DFT results

SnZnO2 in P4mm, No. 99 by r²SCAN (remark: doubtful: it includes the strain energy of another functional's geometry) => formation energy per atom -1.27 eV/atom
Ti2P4Te in P-6m2, No. 187 by PET-OMAD-S (machine-learned potential) => formation energy per atom 0.04 eV/atom
Ga7AlP6Sb2 in Pm by MS2 (remark: doubtful: it includes the strain energy of another functional's geometry) => formation energy per atom -0.31 eV/atom
Pt2SnS6 in P-3m1, No. 164 by PET-OMat-S (machine-learned potential) (remark: doubtful: it includes the strain energy of another functional's geometry) => formation energy per atom -0.35 eV/atom
Ir2Cl3Br3 in Pm, No. 6 by r²SCAN (remark: doubtful: it includes the strain energy of another functional's geometry) => formation energy per atom -0.56 eV/atom
TaZrSi2 in Pm, No. 6 by GGA-PBEsol => formation energy per atom -0.74 eV/atom
BaCrFeO4 in Cm by PBE+U => formation energy per atom -2.24 eV/atom
BaCaBi2Sb2 in Cm by PET-OMAD-S (machine-learned potential) => formation energy per atom -0.54 eV/atom
ScSb3Se3Te3 in R3m, No. 160 by PBE+D3(BJ) => formation energy per atom -0.46 eV/atom
In3GaAs4 in R3m by r²SCAN => formation energy per atom -0.39 eV/atom
stishovite (SiO2) by GGA-PBE (remark: doubtful: it includes the strain energy of another functional's geometry) => formation energy per atom -2.57 eV/atom [expt.: formation enthalpy = -874.4 kJ/mol (stishovite, 298 K)]
WTa4CN4 in P3m1, No. 156 by PET-OMat-S (machine-learned potential) => formation energy per atom -0.86 eV/atom
In2BSb3 in P-3m1 by MACE-MPA-0 (machine-learned potential) => formation energy per atom 0.36 eV/atom
Fe4SeTe3 in P-6m2 by PET-OMat-S (machine-learned potential) => formation energy per atom 0.07 eV/atom
GaIn4NAs4 in I4mm, No. 107 by r²SCAN (remark: doubtful: it includes the strain energy of another functional's geometry) => formation energy per atom 0.05 eV/atom
Pb2V2O7 in Fd-3m by GGA-PBEsol (remark: doubtful: it includes the strain energy of another functional's geometry) => formation energy per atom -1.86 eV/atom [expt.: Pb2V2O7 (P21/c): formation enthalpy = -2133 kJ/mol (298 K)]